1. Zr2P2O12Se (Cc): r²SCAN vibrational frequency with the highest IR intensity 994 cm-1, absolute infrared intensity of the most intense band 1961 km/mol, total infrared absorption intensity 20366 km/mol, largest ω_LO among the polar modes 1202 cm-1
2. lanthanum gold sulfide LaAuS2 (Pnnm): r²SCAN+rVV10 and r²SCAN vibrational frequency with the highest IR intensity 225 cm-1, absolute infrared intensity of the most intense band 496 km/mol, total infrared absorption intensity 1483 km/mol, largest ω_LO among the polar modes 341 cm-1
3. NiGeTeO6 (P-31c): r²SCAN+U and HSE06 vibrational frequency with the highest IR intensity 549 cm-1, absolute infrared intensity of the most intense band 2173 km/mol, total infrared absorption intensity 5668 km/mol, largest ω_LO among the polar modes 757 cm-1
4. MnSr2Si2O7 melilite: r²SCAN+U and HSE06 vibrational frequency with the highest IR intensity 904 cm-1, absolute infrared intensity of the most intense band 1523 km/mol, total infrared absorption intensity 6895 km/mol, largest ω_LO among the polar modes 1068 cm-1
5. C5H9LuN2O8 (C2221): r²SCAN+rVV10 and r²SCAN vibrational frequency with the highest IR intensity 3456 cm-1, absolute infrared intensity of the most intense band 1668 km/mol, total infrared absorption intensity 14519 km/mol, largest ω_LO among the polar modes 3476 cm-1
6. strontium iron scandium oxide Sr2FeScO5 (Cmc21): r²SCAN+U and HSE06 vibrational frequency with the highest IR intensity 235 cm-1, absolute infrared intensity of the most intense band 1343 km/mol, total infrared absorption intensity 7188 km/mol, largest ω_LO among the polar modes 694 cm-1
7. HoTaO4 (P2/c): r²SCAN vibrational frequency with the highest IR intensity 659 cm-1, absolute infrared intensity of the most intense band 1080 km/mol, total infrared absorption intensity 5770 km/mol, largest ω_LO among the polar modes 833 cm-1
8. half-Heusler CoNbGe: r²SCAN vibrational frequency with the highest IR intensity 280 cm-1, absolute infrared intensity of the most intense band 2406 km/mol, total infrared absorption intensity 2409 km/mol, largest ω_LO among the polar modes 349 cm-1
9. CdMg2SeS2 (Cmc21): r²SCAN+rVV10 and r²SCAN vibrational frequency with the highest IR intensity 341 cm-1, absolute infrared intensity of the most intense band 461 km/mol, total infrared absorption intensity 1904 km/mol, largest ω_LO among the polar modes 402 cm-1
10. weberite-type GaCoAg2F7: r²SCAN+U and HSE06 vibrational frequency with the highest IR intensity 513 cm-1, absolute infrared intensity of the most intense band 313 km/mol, total infrared absorption intensity 2349 km/mol, largest ω_LO among the polar modes 586 cm-1
11. CrSrSeO6 (C2): r²SCAN and HSE06 vibrational frequency with the highest IR intensity 432 cm-1, absolute infrared intensity of the most intense band 1270 km/mol, total infrared absorption intensity 6581 km/mol, largest ω_LO among the polar modes 769 cm-1
12. chromium niobium oxide CrNbO4 (C2/m): r²SCAN+U and HSE06 vibrational frequency with the highest IR intensity 492 cm-1, absolute infrared intensity of the most intense band 2426 km/mol, total infrared absorption intensity 7683 km/mol, largest ω_LO among the polar modes 1001 cm-1
13. CaTi2O4-type Al2MgO4: r²SCAN vibrational frequency with the highest IR intensity 459 cm-1, absolute infrared intensity of the most intense band 1151 km/mol, total infrared absorption intensity 5403 km/mol, largest ω_LO among the polar modes 872 cm-1
14. In2BiSbO8 (Cmmm): r²SCAN vibrational frequency with the highest IR intensity 411 cm-1, absolute infrared intensity of the most intense band 3273 km/mol, total infrared absorption intensity 8729 km/mol, largest ω_LO among the polar modes 738 cm-1
15. WO2F2 (Pmc21): r²SCAN+rVV10 and r²SCAN vibrational frequency with the highest IR intensity 806 cm-1, absolute infrared intensity of the most intense band 1691 km/mol, total infrared absorption intensity 4704 km/mol, largest ω_LO among the polar modes 1044 cm-1
16. MnTe2O5 (Pbcn): r²SCAN+U and HSE06 vibrational frequency with the highest IR intensity 670 cm-1, absolute infrared intensity of the most intense band 1109 km/mol, total infrared absorption intensity 6216 km/mol, largest ω_LO among the polar modes 782 cm-1
17. K3Cr(OH)6 (R-3c): r²SCAN+U and HSE06 vibrational frequency with the highest IR intensity 443 cm-1, absolute infrared intensity of the most intense band 500 km/mol, total infrared absorption intensity 4469 km/mol, largest ω_LO among the polar modes 3789 cm-1
18. Al3O3N (R-3m): r²SCAN vibrational frequency with the highest IR intensity 455 cm-1, absolute infrared intensity of the most intense band 1312 km/mol, total infrared absorption intensity 6293 km/mol, largest ω_LO among the polar modes 999 cm-1
19. YCu2ScO4 (P-3m1): r²SCAN vibrational frequency with the highest IR intensity 348 cm-1, absolute infrared intensity of the most intense band 2109 km/mol, total infrared absorption intensity 5337 km/mol, largest ω_LO among the polar modes 733 cm-1
20. AsPO5 (P212121): r²SCAN vibrational frequency with the highest IR intensity 963 cm-1, absolute infrared intensity of the most intense band 1075 km/mol, total infrared absorption intensity 6335 km/mol, largest ω_LO among the polar modes 1181 cm-1
21. zinc indium aluminum telluride ZnInAlTe4 (I-4): r²SCAN+rVV10 and r²SCAN vibrational frequency with the highest IR intensity 316 cm-1, absolute infrared intensity of the most intense band 442 km/mol, total infrared absorption intensity 1356 km/mol, largest ω_LO among the polar modes 327 cm-1
22. potassium copper zirconium sulfide KCuZrS3 (Cmcm): r²SCAN vibrational frequency with the highest IR intensity 149 cm-1, absolute infrared intensity of the most intense band 1348 km/mol, total infrared absorption intensity 3417 km/mol, largest ω_LO among the polar modes 336 cm-1
23. hafnium platinum gallium antimonide Hf2Pt2GaSb (I-42d): r²SCAN vibrational frequency with the highest IR intensity 170 cm-1, absolute infrared intensity of the most intense band 342 km/mol, total infrared absorption intensity 780 km/mol, largest ω_LO among the polar modes 202 cm-1
24. alpha-NaFeO2-type HfSrN2: r²SCAN vibrational frequency with the highest IR intensity 178 cm-1, absolute infrared intensity of the most intense band 4790 km/mol, total infrared absorption intensity 8050 km/mol, largest ω_LO among the polar modes 569 cm-1